Computed values

r2SCAN predicts that a (0001)-oriented surface of B3GaHf3Pb (No. 150) (remark: on (0001), O next to Ga, H to Pb) has a barrier to splitting gaseous H2O in r2SCAN of 0.55 eV, a barrier to splitting adsorbed H2O in r2SCAN of 0.98 eV, a transition-state energy for splitting H2O in r2SCAN of 0.55 eV and an energy of H2O's fragments side by side in r2SCAN of 0.10 eV.
r²SCAN+rVV10 gives Al2CaTe4 (No. 166) a volume of 32.6 Å³ per atom.